Computed values

r2SCAN predicts that L21 Cu₂MnSn has a formation energy from the elements of 0.01 eV per atom. rev-vdW-DF2 gives InSiSe3 [R-3] a formation energy from the elements of -0.48 eV per atom. r2SCAN predicts that Sc6S5 [R-3m] has a formation energy from the elements of -1.86 eV per atom. r²SCAN+D4 gives trigonal CdSb₄Se₇ [#164] a formation energy from the elements of -0.34 eV per atom.